{"compound": "HfRhPdIn", "space_group": "F-43m, cubic", "method": "DFT-r2SCAN", "interband ε2 (0.5 eV)": 42, "interband ε2 (0.75 eV)": 29, "interband ε2 (1 eV)": 32, "interband ε2 (1.25 eV)": 20, "interband ε2 (1.5 eV)": 12, "interband ε2 (2 eV)": 7.2}
{"compound": "C6H14Cl2MnN2O4", "space_group": "P21", "method": "r2SCAN+rVV10 shifted to the HSE06 gap", "onset of direct absorption at 1 per μm [eV]": 5.19, "calculated onset above band gap [eV]": 0.08, "onset of direct absorption at 10 per μm [eV]": 7.30, "direct absorption at 589 nm [per μm]": 0.00, "efficiency of an ideal solar cell 0.5 μm thick by direct absorption [%]": 0.0}
{"compound": "La4GeSbSe2", "space_group": "P2/m, monoclinic", "method": "r2SCAN+rVV10", "states at the Fermi level per eV per atom of its element (La 5d)": 0.42, "states at the Fermi level per eV per atom of its element (La 4f)": 0.065, "states at the Fermi level per eV per atom of its element (Ge 4s)": 0.001, "states at the Fermi level per eV per atom of its element (Ge 4p)": 0.12, "states at the Fermi level per eV per atom of its element (Sb 5s)": 0.001, "states at the Fermi level per eV per atom of its element (Sb 5p)": 0.074}
{"compound": "CaYCuTe2Se", "space_group": "Cmcm", "method": "r2SCAN+rVV10", "nearest neighbours (Cu–Se) [Å]": 2.51, "nearest neighbours (Cu–Te) [Å]": 2.62, "nearest neighbours (Y–Se) [Å]": 2.88, "nearest neighbours (Ca–Se) [Å]": 3.01}